With r²SCAN+U, we obtain for FeAgK2F6 [Fm-3m] a largest local moment of 4.05 Bohr magnetons, a magnetisation μ0M of 0.00 T and a min(E_non-FM) − EFM of -8 meV per magnetic atom.
With r²SCAN+rVV10, we obtain for ThRhBi [Pnma] a mean atomic volume of 25.2 Å³/atom.